{"formula": "rock salt indium nitride(001)", "sg": "Fm-3m, cubic", "case": "18.6 Å thick", "xc": "DFT (PBE)", "remark": "doubtful", "electronic density of states near the Fermi level (within about 0.2 eV) [states/eV per atom]": 0.041}
{"formula": "AlIn₂Ga₃Sb₆", "sg": "C222, orthorhombic", "xc": "DFT (PBE)", "volume per atom [A^3/atom]": 26.0}
{"formula": "BiSbI₅Br", "case": "2D sheet", "xc": "DFT (PBE)", "remark": "doubtful", "electron affinity χ [eV]": 4.11}
{"formula": "cubic boron nitride(110)", "case": "15.3 Å thick", "xc": "DFT-LDA", "surface energy per unit area [J/m2]": 3.48}